According to r2SCAN+rVV10, a short-circuited Al(111)/wurtzite Al0.67Sc0.33N(0001)/Al(111) capacitor (8 cation planes thick, ordered alloy with zigzag chains of the rarer cation, fcc Al strained to fit the film, abrupt single-domain model, with 1/3 H added for each outermost cation at its top interface) (remark: not checked against measurements; an electrode reconstructed; such voltages were far off in lab checks, mostly with the wrong sign) has a built-in bias from the top-minus-bottom electron barrier difference at zero electric displacement of -0.05 V.
At the r2SCAN+rVV10 level, a shorted capacitor of tetragonal (P4mm) PbTiO3 (001) between Rh-ended RhAl(001) electrodes (16 cation planes thick, ending in TiO2 below and PbO above, CsCl-type RhAl strained to fit the film, abrupt single-domain model) (remark: not checked against measurements; the electrode is strained by up to 7.8%; carriers spilled into the film in r2SCAN+rVV10, so barriers and fields reflect a pinned band edge, not the interface; such voltages were far off in lab checks, mostly with the wrong sign) shows a built-in bias from the top-minus-bottom electron barrier difference at zero electric displacement of 0.51 V.
At the r2SCAN+rVV10 level, a zero-bias MIM junction of FE Hf0.5Zr0.5O2(001) (Pca2_1) with W(110) on both sides (single-domain ordered alloy 8 cation planes thick, atomically sharp interfaces, body-centered cubic tungsten strained to the film, polarization measured from cubic fluorite, top contact with 1/2 additional nitrogen atoms per outermost cation) (remark: not checked against measurements; such voltages were far off in lab checks, mostly with the wrong sign) shows a built-in bias from the top-minus-bottom electron barrier difference at zero electric displacement of 0.06 V.
At the RPBE on r2SCAN+rVV10 geometries level, a short-circuited TiN(111)/Al0.67Sc0.33N(0001)/TiN(111) capacitor with a wurtzite film and Ti-terminated electrodes (8 cation planes thick, ordered alloy with zigzag chains of the rarer cation, rock-salt TiN strained to fit the film, abrupt single-domain model, with 1 N added for each outermost cation at its top interface) (remark: not checked against measurements; the electrode is strained by up to 5.6%; an electrode reconstructed; such voltages were far off in lab checks, mostly with the wrong sign) shows a built-in bias from the top-minus-bottom electron barrier difference at zero electric displacement of 0.83 V.
According to LDA on r2SCAN+rVV10 geometries, a polar orthorhombic Hf0.5Zr0.5O2(001) thin film (space group Pca2_1) with silicon-terminated CoSi2(001) top and bottom electrodes shorted together (8 cation planes thick, ordered alloy, fluorite-type CoSi2 strained to fit the film, abrupt single-domain model, polarization counted from cubic fluorite, with 1 O removed for each outermost cation at its top interface) (remark: not checked against measurements; the electrode is strained by up to 5.1%; such voltages were far off in lab checks, mostly with the wrong sign) has a built-in bias from the top-minus-bottom electron barrier difference at zero electric displacement of -0.39 V.
At the TASK on r2SCAN+rVV10 geometries level, a short-circuited TiN(001)/PbTiO3(001)/TiN(001) heterostructure with PbTiO3 in the tetragonal P4mm phase (16 cation planes thick, ending in TiO2 below and PbO above, rock-salt TiN strained to fit the film, abrupt single-domain model) (remark: not checked against measurements; the electrode is strained by up to 8.1%; sensitive to the k-mesh; carriers spilled into the film in r2SCAN+rVV10, so barriers and fields reflect a pinned band edge, not the interface; such voltages were far off in lab checks, mostly with the wrong sign) shows a built-in bias from the top-minus-bottom electron barrier difference at zero electric displacement of 0.00 V.
At the TASK on r2SCAN+rVV10 geometries level, a zero-bias MIM junction of FE Hf0.5Zr0.5O2(001) (Pca2_1) with Mo(110) on both sides (8 cation planes thick, ordered alloy, bcc Mo strained to fit the film, abrupt single-domain model, polarization counted from cubic fluorite, with W in place of all the outermost cations and 1 O added for each outermost cation at its top interface) (remark: not checked against measurements; such voltages were far off in lab checks, mostly with the wrong sign) shows a built-in bias from the top-minus-bottom electron barrier difference at zero electric displacement of 0.43 V.
According to TASK on r2SCAN+rVV10 geometries, a shorted capacitor of tetragonal (P4mm) PbTiO3 (001) between Pt(001) electrodes (17 cation planes thick, ending in TiO2, fcc Pt strained to fit the film, abrupt single-domain model, with Zr in place of all the outermost cations at its top interface) (remark: not checked against measurements; a band edge is near the Fermi level in r2SCAN+rVV10, so carriers may spill into the film; such voltages were far off in lab checks, mostly with the wrong sign) has a built-in bias from the top-minus-bottom electron barrier difference at zero electric displacement of 0.34 V.